Calculated properties

a-InGaZnO4 at a low density of 5.53 g/cm³, Zn atom (bonded to 4 O; 3.42 Å from the defect) at an O vacancy (charge 0; the missing O was bonded to 1 In, 2 Ga and 1 Zn; nearest metals Ga at 1.7 Å, Zn at 1.8 Å, In at 2.4 Å, Ga at 2.5 Å and Ga at 3.4 Å)
functional: LAK on r²SCAN geometries
remark: such values missed their lab check; a learned potential made the glass
⁶⁷Zn NMR quadrupolar coupling parameter C_Q: 29.9 MHz

H-covered Si(100) at 5.1 H atoms/nm², starting from the clean p(2×2) buckled-dimer surface, simulation cell with a 1.18 nm² cross-section parallel to the surface
functional: r²SCAN+rVV10
Q_Bader (mean, before modification) of surface Si that ends up bonded to 1 added H: -0.01 e
post-modification mean Bader charge of surface Si bound to 1 added H: 0.70 e
mean interatomic distance, prior to modification, along the Si–Si back bonds that stay intact, for surface Si binding 1 added H: 2.352 angstrom
mean interatomic distance along intact Si–Si back bonds in the modified surface, for surface Si binding 1 added H: 2.372 angstrom

2H-stacked WSe2 (P63/mmc) in which vanadium substitutes for 3.12% of the tungsten atoms (impurity density 5.0×10²⁰ cm⁻³), bulk layered compound, periodic impurities in the neutral charge state, lattice vectors from r2SCAN+rVV10 before doping, SOC off
functional: r²SCAN on r²SCAN+rVV10 geometries
remark: not checked against measurements; the sampled k-points may miss some valleys
εv − εF: 0.217 eV
CBM position above EF: 1.313 eV

amorphous Al2O3 with 7.2 OH per 100 Å² of surface, reaction O-H* + Ta(NMe2)5 → O-Ta(NMe2)4* + HNMe2 (Ta(NMe2)5 = pentakis(dimethylamido)tantalum), 1.11 nm² slab cell, gas phase at 10 Pa
functional: transition-state theory on HSE06-D3(BJ)//r²SCAN+rVV10
remark: r2SCAN+rVV10 missed its lab check on sticking probabilities; crowded by its periodic images; includes a rearrangement of the surface; one patch of a glass that a learned potential made; other bonds change too; the slab has a lower form
log10(net TOF / s⁻¹) at 150 °C, without competing reactions: 4.1
log10(net TOF / s⁻¹) at 250 °C, without competing reactions: 4.1
log10(net TOF / s⁻¹) at 350 °C, without competing reactions: 4.0
log10(net TOF / s⁻¹) at 450 °C, without competing reactions: 4.0

amorphous mixed oxide of indium, gallium and zinc in the atomic proportions 4:1:1, O atom (bonded to 2 In and 2 Zn; 2.63 Å from the defect) at an O vacancy holding two H (charge +2; as one H on metal and a hydroxyl; the missing O was bonded to 2 In, 1 Ga and 1 Zn; nearest metals In at 1.6 Å, Ga at 2.4 Å, In at 2.5 Å, Zn at 2.8 Å and In at 3.7 Å)
functional: LAK on r²SCAN geometries
remark: such values missed their lab check; a learned potential made the glass; the sign means little, as η is near 1
electric quadrupole coupling constant C_Q of the O-17 nucleus: -1.26 MHz

gas-phase dissociation Li(MeCp) → Li + MeCp
functional: ωB97M-V//ωB97X-D3(BJ)
remark: not checked against measurements
bond dissociation energy (BDE) at 0 K: 3.53 eV

sinoite (disilicon dinitride oxide), Mn interstitial migration, path: the lowest for long-range travel along one line, charge +2
functional: r²SCAN
remark: the supercell may bias an open shell's anisotropy; not checked against measurements
diffusion barrier at -1.5% volume change under isotropic (hydrostatic) strain: 0.808 eV
diffusion barrier at +1.5% volume change under isotropic (hydrostatic) strain: 0.587 eV
Em at -2% biaxial (001) in-plane strain: 0.934 eV
Em at +2% biaxial (001) in-plane strain: 0.493 eV
Em under [100] uniaxial stress at -1% strain: 0.677 eV
Em under [100] uniaxial stress at +1% strain: 0.719 eV

gas-phase dissociative electron attachment e⁻ + MoCp(OH) → Mo(OH)⁻ + Cp
functional: CCSD(T)//ωB97X-D3(BJ)
remark: not checked against measurements; some of this molecule's thresholds have a large triples correction
reaction threshold energy from thermochemistry at 0 K: 3.45 eV

intermetallic MgCu4In [F-43m], crystal structure from r2SCAN
functional: LAK + Boltzmann transport with a constant relaxation time
remark: the same calculation in r2SCAN missed its lab check on Hall coefficients for a constant mean free path; the mean Hall coefficient's sign depends on the scattering that is assumed
ordinary RH (295 K, B → 0): -0.307 ×10⁻¹⁰ m³/C

electron-induced dipolar dissociation of gaseous CF3I into I⁻ and CF3⁺
functional: r²SCAN-D4//ωB97X-D3(BJ)
remark: not checked against measurements
reaction threshold energy from thermochemistry at 0 K: 8.30 eV

reaction Co(Me-amd)2(g) → Co(s) + 2 CH3CN(g) + C2H4(g) + 2 HCN(g) + 3 H2(g), Me-amd: N,N'-dimethylacetamidinate
functional: ωB97M-V with measured sublimation enthalpies
remark: this method missed its lab check
enthalpy of reaction at 298 K: 3.63 eV

gaseous Rh(CO)⁻, singlet, anion of: carbonylrhodium
functional: ωB97X-D3(BJ)
Hirshfeld charge of the rhodium atom: -0.53 e
Hirshfeld partial charge on the carbonyl (CO) ligand: -0.47 e

perovskite SrTiO3 with 1 Ti replaced by Sn in a supercell of 8 formula units, stress-free, space group R3
functional: DD-PBE0 on r²SCAN+rVV10 geometries
remark: not checked against measurements
computed Eg: 3.70 eV

gas-phase reaction MoOF4 + Si(NH2)(OSiH3)3 → Mo(NHSi(OSiH3)3)(OH)F4, second reactant: a molecular model of an amino group on oxide; surface modeled: silicon oxynitride
functional: ωB97X-D3(BJ)
entropy of reaction at 298 K and 1 bar: -201.5 J/(mol K)
change in zero-point energy on reaction: 5.5 kJ mol⁻¹

W on Si's site in a stack of amorphous SiO2 between W(110) electrodes with 1.8 more O per nm², 2.2 Å from the outermost electrode plane at interface 1, site bonded to 4 O, 8.8×10¹³ cm⁻²
functional: GGA-PBEsol
remark: one site in one model; the defect moves or rebonds away from this site; includes another atom's leaving its site; includes a wider rearrangement of the stack; not checked against measurements
formation energy at the electrode's Fermi level (against bcc W and Si): 2.37 eV

model SiOCH: methylated a-SiO2, 2.8 Si-CH3 nm⁻², 1.4 OH nm⁻², reaction [CH2O3S]H* + RuO4 → [CH2O3S]ORuO2(OH)* at a full inhibitor layer of methanesulfonic acid (bound by MeSO3H + OH* → CH3SO3* + H2O; 0.7 per nm²), cell footprint 1.45 nm²
functional: ωB97M-V//r²SCAN+rVV10
remark: not checked against measurements; one patch of a glass that a learned potential made; the slab may have a lower form
reaction energy before product desorption, relative to the separated reactants: -2.06 eV